Simulation summary

PBE+D3 predicts that the (11-20) surface of InGaSb2 in P3m1 (4.5 Å film) has a theoretical band gap of 1.34 eV. When bulk Ga0.5In0.5Sb (alloy, F-43m) is measured, the band gap is 0.34 eV.
r²SCAN gives O6 Re1 W1 in Cmmm a lattice parameter along the a axis of 7.367 angstrom, a lattice constant b of 12.77 angstrom and a lattice parameter c of 7.578 angstrom.
PBE0@PBE predicts that a (100)-oriented surface of t-HfO2 (t_film = 7.0 Å) has a theoretical band gap of 6.24 eV. In the lab, bulk HfO2 (monoclinic, P21/c) shows a band gap of 6.0 eV (approximate).
SevenNet-0 (machine-learned potential) gives Y3InN4 in Pm-3m a formation energy from the elements of -1.26 eV per atom.
MACE-MPA-0 (machine-learned potential) gives a (11-20)-oriented surface of Li5 Na1 P2 in P3m1 (t_film = 4.3 Å) a surface energy σ of 0.50 J/m^2.
PBE0@PBE gives Cd1 S4 Se2 Zn5 in Cm a theoretical band gap of 3.18 eV.
PBE+D3(BJ) predicts that a 2D sheet of H1 Li1 O1 in P4/nmm (layer number N = 1) has an EA of 1.17 eV.
GGA-PBEsol gives a (110) film of PdZnAl (about 8 Å thick, with Hg for the outermost Zn) a workfunction of 4.19 eV.